First-principles data

LiHf₂N₃ [Cmcm, no. 63]; r²SCAN; theoretical density 8.36 g cm⁻³; decomposition energy (negative if stable) 116 meV per atom; cohesive energy of the solid 6.44 eV atom⁻¹